Co6MgSi4Ge2 in P3m1, trigonal / PBEsol / mean atomic volume: 11.9 A^3/atom